| Compound | System | Functional | Remark | Mean initial-state O 1s core-level shift (CLS) in binding energy vs. the same atoms without the defect [eV] |
|---|---|---|---|---|
| low-density non-crystalline InGaZnO4 (mass density 4.75 g/cm³) | 13 O atoms (those within 4 Å of the defect) at an O vacancy holding one H (charge -1; as H on metal; the missing O was bonded to 1 In, 1 Ga and 1 Zn; nearest metals Zn at 1.6 Å, Ga at 2.0 Å, In at 2.5 Å, Ga at 3.2 Å and Zn at 3.7 Å) | r2SCAN | not checked against measurements; a learned potential made the glass; metals trap two of the electrons, and in HSE06 such forms are almost never as stable as charge +1; without the cell's charged background, about 0.2 eV higher per unit of positive charge | -0.39 |